Computed values

According to GGA-PBE, Ba₂O₆TiZr (Amm2) (-0.5% [100] uniaxial strain) has a calculated Eg (direct) of 3.185 eV. At the GGA-PBEsol level, CoNi₂Si₆ (Immm) ((001)-plane biaxial strain: +1.5%, cell clamped out of plane) shows an average nearest-neighbour interatomic distance of 2.321 angstrom, a minimum distance from Ni to its nearest neighbors of 2.336 angstrom and a distance from Ni to its farthest first-shell neighbor of 2.349 angstrom. According to r²SCAN, LiMn₃Ni₂O₈ (Imm2) has a magnetic moment per atom of 1.00 Bohr magnetons per atom. According to SevenNet-0 (machine-learned potential), Ga₂InN₃ (Cm) (-2% isotropic strain within the (100) plane) has a volume per atom of 12.8 Å³ per atom.